{"formula": "O8Sn3Ti", "sg": "Immm, #71", "case": "+1% (001) biaxial strain", "xc": "MACE-MPA-0 (machine-learned potential)", "volume per atom [Å^3/atom]": 12.3}
{"formula": "radium oxide", "sg": "F-43m, #216", "xc": "r²SCAN", "volume per atom [Å^3/atom]": 28.6}